DFT results

SrCuAg (space group P-6m2) by optB88-vdW (remark: doubtful) -> average band velocity magnitude at EF 6.843 10⁵ m/s
Pb2NH (space group P-3m1) by r2SCAN+D3(BJ) -> V/N 17.3 Å^3/atom
Zn3TeS2 (space group I2_12_12_1), +3% (001) biaxial strain, out-of-plane dimension fixed by DFT-LDA -> strain energy 17.29 meV/atom, mean biaxial stress (tension positive) 4.461 GPa
HfTiRuPtSb2 (space group Cc), +2.4% uniaxial strain parallel to [010] by r2SCAN+rVV10 -> strain energy 6.385 meV/atom, σ_uniaxial (tensile > 0) 4.301 GPa
PdPtAgS3 (space group C2/m) by TPSSh -> V/N 18.6 Å^3/atom
V4Mo (space group R-3m), at 12 GPa by DFT (PBEsol) -> V/N 12.7 Å^3/atom
CuAu-ordered copper indium telluride (space group P-4m2) by r2SCAN meta-GGA -> formation energy -0.37 eV atom⁻¹ [observed: CuInTe2 (I-42d): formation enthalpy -107.1 kJ/mol]
InGaAl3N5 (space group R3m), (0001)-plane biaxial strain: -1.5% by r2SCAN meta-GGA -> out-of-plane strain ε⊥ for the (0001) orientation 0.627 %